monoclinic HfTiNbVO₈ in Pm, no. 6 / DFT (LDA) (remark: doubtful: it includes the strain energy of another functional's geometry) / HfTi₂VO₈–HfNb₂VO₈ mixing energy (P2/m endmembers as reference) -9.859 meV atom⁻¹